Computed values

Nb6W [C2/m, #12]
functional: r2SCAN
mean distance from the Nb site to its 8 nearest neighbours: 2.843 Å